Simulation summary

K2Fe2O3 (No. 199) / r²SCAN / net magnetization: 0.00 Bohr magnetons per atom